1. SrFe2Ga9 in P6/mmm: DFT-r2SCAN (remark: metallic, and in good metals electrons carry most of the heat) Pugh's ductility index (B/G) 1.50, longitudinal wave velocity 4.79 km/s, S-wave velocity V_S 2.84 km/s, average sound velocity 3.15 km/s, characteristic Debye temperature Θ 363 K, theoretical minimum κ_L 0.87 W/(m·K)
2. Sr2Pb2Cu2RuO8Cl in P4/mmm: DFT-r2SCAN mean atomic volume 14.4 Å³/atom
3. NaZnAlF6 in P-31c: DFT-r2SCAN Zn 3d orbital occupancy per atom 10, zinc 3d band centre (filled states only, valence band top at zero) -2.50 eV, Al 3p orbital occupancy per atom 0.5, aluminum 3p band centre (filled states only, valence band top at zero) -3.57 eV, F 2p orbital occupancy per atom 5.7, fluorine 2p band centre (filled states only, valence band top at zero) -2.31 eV
4. Y2CoS in Cmcm: DFT-r2SCAN elastic stiffness constant C44 46.0 GPa, elastic stiffness constant C55 74.5 GPa, elastic stiffness constant C66 42.3 GPa
5. Cs4Ag3SrF12 in Im-3m: DFT-r2SCAN Cs 5p orbital occupancy per atom 5.9, occupied Cs 5p band centre relative to E_F -6.67 eV, Ag 4d orbital occupancy per atom 9.3, occupied Ag 4d band centre relative to E_F -2.86 eV, F 2p orbital occupancy per atom 5.7, occupied F 2p band centre relative to E_F -3.32 eV
6. ZnN2H4Te in P21: r2SCAN+rVV10 shifted to the HSE06 gap refractive index in the long-wavelength limit 2.15, electronic contribution to the dielectric constant 4.62, refractive index at 589 nm 2.26, birefringence in the long-wavelength limit 0.235, birefringence Δn at 589 nm 0.303, Abbe coefficient 15
7. Sr2Ni4Ga3Si in P-4m2: DFT-r2SCAN real part of the relative permittivity at 633 nm -10, imaginary part of the dielectric constant at a wavelength of 633 nm 14
8. Rb2NaLaCl6 in P21/c: r2SCAN+rVV10 hole effective mass at 5° from the c* axis 16 m_0, m_h* along b 16 m_0, effective mass of holes at 5° to the a-axis 18 m_0
9. LiSr3SbO6 in R-3c: GW (G0W0 from r2SCAN) calculated energy band gap 5.86 eV
10. Pb2PdCl6 in P21/c: r2SCAN+rVV10 elastic stiffness constant C11 49.1 GPa, elastic stiffness constant C12 20.6 GPa, elastic stiffness constant C13 30.3 GPa, elastic stiffness constant C22 36.2 GPa, elastic stiffness constant C23 29.6 GPa, elastic stiffness constant C33 47.2 GPa
11. Sr3TaAs3O in Pnma: r2SCAN + spin-orbit coupling VB spin splitting 0.00 meV, α (VB spin splitting) 0.00 eV Å, conduction-electron spin splitting 0.00 meV, spin-splitting coefficient α_CB 0.00 eV Å
12. CrRhTiO6 in P42nm: r2SCAN+U ΔH_f -2.09 eV/atom
13. MnCoPtZn in F-43m: DFT-r2SCAN mean atomic volume 13.5 Å³/atom
14. Sb2SeBr in R-3m: DFT-HSE06 calculated E_g^dir 0.21 eV, calculated band gap including spin-orbit coupling 0.00 eV
15. CsTbGeBr6 in P312: r2SCAN+rVV10 shifted to the HSE06 gap refractive index in the long-wavelength limit 1.88, electronic contribution to the dielectric constant 3.52, refractive index at 589 nm 1.94, birefringence in the long-wavelength limit 0.035, birefringence Δn at 589 nm 0.048, Abbe coefficient 18
16. Ag2MgFeF7 in Imma: r2SCAN+U VB1–VB2 splitting in the spin channel of the VBM 0.00 eV